Computed values

Ga2NbTiAs2 (#99) | revTPSS (remark: doubtful: it includes the strain energy of another functional's geometry) | heat of formation -0.5 eV/atom
V2SiAs2S2 (#187) | DFT (LDA) (remark: doubtful: it includes the strain energy of another functional's geometry) | heat of formation -0.2 eV/atom
ZnS (#63) | RPA@r2SCAN | heat of formation -0.7 eV/atom; vs expt.: ZnS (phase not stated): formation enthalpy = -206 kJ/mol (298 K)
NCl (Fm-3m) | PET-OMat-S (machine-learned potential) (remark: doubtful: it includes the strain energy of another functional's geometry) | heat of formation 2.3 eV/atom
MnFe7 (I4/mmm) | DFT-PBEsol | heat of formation 0.0 eV/atom
KAsS3 (#71) | DFT-PBEsol | heat of formation -0.4 eV/atom
Ga3Au4P3 (#156) | PET-OMAD-S (machine-learned potential) | heat of formation 0.0 eV/atom
NiAu5As (#123) | DFT-r2SCAN | heat of formation 0.2 eV/atom
VY3O6 (#146) | DFT-r2SCAN | heat of formation -3.5 eV/atom
Pt2Ni2CoRh (#8) | DFT-PBEsol | heat of formation 0.0 eV/atom
OsRbCsO4 (#82) | MACE-MPA-0 (machine-learned potential) | heat of formation -1.5 eV/atom
CdZnSeTe (R3m) | SG4 | heat of formation -0.4 eV/atom
Sc3Y3P2As3Sb (#8) | OFR2 (remark: doubtful: it includes the strain energy of another functional's geometry) | heat of formation -1.5 eV/atom
In5GaP3Sb3 (P3m1) | SevenNet-0 (machine-learned potential) | heat of formation -0.1 eV/atom
BaCaSbH (P63mc) | PBEsol+D3 | heat of formation -0.8 eV/atom
FeCo3 (#59) | SevenNet-l3i5 (machine-learned potential) | heat of formation -0.1 eV/atom